SG4 gives InGaPSb (space group P2221, No. 17) a V/N of 26.7 Å^3/atom.